First-principles data

At the r2SCAN level, Ta2NbV3N6 in No. 174 (+3% biaxial strain parallel to (0001)) shows a lattice constant a of 5.220 Å, a lattice constant c of 5.593 Å, a density of 8.700 g/cm³, a mean distance to the nearest neighbour of 2.022 Å, a shortest distance from Ta to its first shell of neighbours of 2.158 Å and a longest distance from Ta to its first shell of neighbours of 2.158 Å. At the PBE+D3(BJ) level, ordered Hf0.5Zr0.5SSe in No. 156 shows a lattice constant a of 3.673 Å, a lattice constant c of 11.80 Å, a density of 5.925 g/cm³, a mean distance to the nearest neighbour of 2.589 Å, a shortest distance from Zr to its first shell of neighbours of 2.548 Å and a longest distance from Zr to its first shell of neighbours of 2.689 Å. According to PBEsol, Si4CGe3 in No. 38 (uniaxial [010] strain of +1%) has a lattice constant a of 3.677 Å, a lattice constant b of 7.593 Å, a lattice constant c of 10.52 Å, a density of 3.869 g/cm³, a mean distance to the nearest neighbour of 2.206 Å and a shortest distance from C to its first shell of neighbours of 2.104 Å. At the PBE level, HgZn2Sn3P6 in No. 115 shows a lattice constant a of 4.085 Å, a lattice constant c of 17.41 Å, a density of 4.989 g/cm³, a mean distance to the nearest neighbour of 2.481 Å, a shortest distance from Zn to its first shell of neighbours of 2.405 Å and a longest distance from Zn to its first shell of neighbours of 2.406 Å. At the rVV10 level, VReTe4 in No. 187 (external pressure of 0.5 GPa) shows a lattice constant a of 3.671 Å, a lattice constant c of 13.54 Å, a density of 7.858 g/cm³, a mean distance to the nearest neighbour of 2.734 Å and a mean distance from the V site to its 6 nearest neighbours of 2.738 Å. Experimentally, RuTe2 (Pa-3) has a = 6.39 Å (pyrite) and a density of 9.066 g/cm³ (pyrite). At the PBE level, cubic ruthenium ditelluride shows a lattice constant a of 6.461 Å, a density of 8.773 g/cm³ and a mean distance to the nearest neighbour of 2.674 Å. At the PBEsol level, ScCu2InO4 in No. 12 shows a lattice constant a of 11.56 Å, a lattice constant b of 3.253 Å, a lattice constant c of 5.665 Å, a density of 5.547 g/cm³, a mean distance to the nearest neighbour of 1.897 Å and a β of the conventional cell of 99.58 °. At the PBE level, Sr3HfTi2O9 in P4/mmm shows a lattice constant a of 4.028 Å, a lattice constant c of 11.98 Å, a density of 5.819 g/cm³, a mean distance to the nearest neighbour of 2.141 Å, a shortest distance from O to its first shell of neighbours of 1.931 Å and a longest distance from O to its first shell of neighbours of 2.108 Å. According to PBEsol, Ti2W3Cu in No. 5 has a lattice constant a of 5.143 Å, a lattice constant b of 8.061 Å, a lattice constant c of 4.989 Å, a density of 12.87 g/cm³, a mean distance to the nearest neighbour of 2.625 Å and a β of the conventional cell of 117.6 °. According to PBEsol, In2PSb in R-3m (+2% biaxial strain in the (0001) plane) has a lattice constant a of 4.010 Å, a lattice constant c of 20.74 Å, a density of 6.596 g/cm³, a mean distance to the nearest neighbour of 2.823 Å, a shortest distance from P to its first shell of neighbours of 2.751 Å and a longest distance from P to its first shell of neighbours of 2.751 Å. At the rev-vdW-DF2 level, AlBN2 in No. 187 shows a lattice constant a of 2.874 Å, a lattice constant c of 7.421 Å, a density of 2.059 g/cm³ and a mean distance to the nearest neighbour of 1.659 Å. According to r2SCAN+D3(BJ), ordered SnS1.25Se0.75 in No. 6 (ordered Pm structure with 50% unlike-atom pairs) has a lattice constant a of 6.437 Å, a lattice constant b of 3.724 Å, a lattice constant c of 12.16 Å, a density of 4.967 g/cm³, a mean distance to the nearest neighbour of 2.604 Å and a β of the conventional cell of 90.36 °.